DFT-r2SCAN gives the (110) surface of ZrNbOs2 (Fm-3m) a workfunction of 4.33 eV. r2SCAN+U gives monoclinic NiCuNa₂F₆ (P2₁/c, no. 14) a maximum on-site magnetic moment of 1.73 μB, a saturation magnetisation μ_0M_s of 0.00 T and an E(lowest non-FM order) − E(FM) of -24 meV per magnetic atom.